1. Pb₂ZrTiO₆ in #107: HSE06 formation energy -2.44 eV/atom
2. Ti₄SiBi₂ in #140: r2SCAN formation energy -0.51 eV/atom